{"compound": "CrGaIrMn", "space_group": "F-43m, no. 216", "method": "r2SCAN", "imaginary part of the interband dielectric function at 0.5 eV": 17, "imaginary part of the interband dielectric function at 0.75 eV": 16, "imaginary part of the interband dielectric function at 1 eV": 15, "imaginary part of the interband dielectric function at 1.25 eV": 14, "imaginary part of the interband dielectric function at 1.5 eV": 17, "imaginary part of the interband dielectric function at 2 eV": 23}
{"compound": "YbRhCu", "space_group": "Imma", "method": "r2SCAN", "E_form [eV/atom]": -0.50}
{"compound": "C3Ru2Sc2", "space_group": "C2/m, no. 12", "method": "r2SCAN", "Ru NQCC (absolute value) [MHz]": 63.8, "highest nuclear quadrupole resonance frequency of ruthenium [MHz]": 17.2}
{"compound": "Co5FeO12", "space_group": "C2/m, no. 12", "method": "r2SCAN+U+rVV10", "me* along b [m₀]": 1.8, "electron m* at 8° relative to the a axis [m₀]": 2.0, "electron effective mass at 8° from the normal to the ab plane [m₀]": 9.2}
{"compound": "AlF6InLi2", "space_group": "Imm2, no. 44", "method": "r2SCAN", "average Bader volume of Li [Å3]": 3.0, "average Bader volume of In [Å3]": 27.6, "average Bader volume of Al [Å3]": 3.0, "average Bader volume of F [Å3]": 15.2}
{"compound": "Ca2FeO6Ta", "space_group": "P21/c, no. 14", "method": "r2SCAN+U", "modulus of rigidity (G) [GPa]": 95.0, "elastic modulus [GPa]": 242, "Poisson's ratio ν": 0.27, "mass per unit volume [g/cm3]": 5.86, "bulk modulus −V(∂P/∂V) [GPa]": 177, "universal elastic anisotropy index": 0.04}
{"compound": "O6RbSi2Y", "space_group": "C2/c, no. 15", "method": "r2SCAN", "electric field gradient Vzz at Rb [×10²¹ V/m²]": 3.65, "ηQ(Rb)": 0.50, "Rb NQCC (absolute value) [MHz]": 11.8, "highest nuclear quadrupole resonance frequency of rubidium [MHz]": 6.13, "electric field gradient Vzz at Y [×10²¹ V/m²]": 11.7, "ηQ(Y)": 0.17}
{"compound": "MnPd3Ga", "space_group": "C2/c", "method": "r2SCAN", "average Bader volume of Mn [Å3]": 10.6, "average Bader volume of Pd [Å3]": 16.9, "average Bader volume of Ga [Å3]": 12.2}